When fcc Rh Σ7 (321)[-111] symmetrical tilt boundary containing Ag (1 solute atom per 0.81 nm²) is calculated with PBEsol (remark: the same calculation in r2SCAN missed its lab check), the segregation energy from a substitutional site in bulk Rh (negative if bound) (most stable site) is -0.30 eV.